Computed values

compound, system, method, remark, result
splitting of adsorbed SiH₃Br into adsorbed SiH₃ and one bromine adatom on the silicon-terminated (101̄1) plane of hexagonal MoSi₂, -, RPBE//rev-vdW-DF2, the saddle is mainly another motion than the bond's breaking; further bonds break past the saddle, transition-state energy referenced to the vapour-phase reactant 0.50 eV
Sr-deficient perovskite SrTiO₃ with 1 Sr-site vacancy and 2 Sr-site La per 8 f.u., "zero-stress geometry in P4̄m2, lowest-energy atomic arrangement found, axes chosen so that apc ≤ bpc ≤ cpc", PBEsol on r2SCAN+rVV10 geometries, not checked against measurements, average Born effective charge of La along the a axis 4.02 e; mean Born effective charge Z*bb of La 4.02 e; ⟨Z*cc⟩ of La 4.42 e; average Born effective charge of Sr along the a axis 2.55 e; mean Born effective charge Z*bb of Sr 2.55 e; ⟨Z*cc⟩ of Sr 2.56 e
F on O's site in amorphous In-Ga-Zn oxide (In:Ga:Zn = 3:1:1), "mean over sites, Fermi level at the conduction band minimum, against ½F2 and ½O2", HSE06 (relaxed in HSE06), a learned potential made the glass; not checked against measurements; some sites trap no further electrons, charged-state formation energy (q = +1) -1.27 eV
the gas-phase dissociation AsH(vinyl) → AsH + C2H3, -, CCSD(T)//ωB97X-D3(BJ), not checked against measurements, energy required to break the bond at T = 0 K 2.94 eV